Crystal, Symmetry, System, Theory, Substitution energy [eV]
Nb6Zn7, R-3m, "In dopant on a Zn site (InZn) (6-fold site), 1 out of 28", PBEsol, 0.38